Calculated properties

Formula, Symmetry, Case, Functional, Si–Si distance for the most elongated Si–Si neighbor pair under 17.5% shear strain [Å], Si–Si distance for the most elongated Si–Si neighbor pair under 21% shear strain [Å], Si–Si distance for the most elongated Si–Si neighbor pair under 24.5% shear strain [Å], Si–Si distance for the most elongated Si–Si neighbor pair under 28% shear strain [Å], Si–Si distance for the most elongated Si–Si neighbor pair under 29.8% shear strain [Å], Si–Si distance for the most elongated Si–Si neighbor pair under 31.5% shear strain [Å]
silicon, "Fd-3m, #227", "in shear on (001) along [110], other stresses relaxed", DFT-r2SCAN, 2.461, 2.479, 2.499, 2.514, 2.520, 2.519